Co5GaMn6(132) (Cmmm) by r²SCAN -> work function 4.31 eV